Tl2NiF4 in I4/mmm was studied in r²SCAN+U, where its in-plane (ab) electron effective mass equals 0.53 m0 and its electron effective mass along c equals 0.77 m0.
Within r²SCAN, Ag3Cu2Se4 in P-1 is found to have a closest Cu–Se contact distance of 2.42 Å and a closest Ag–Se contact distance of 2.58 Å.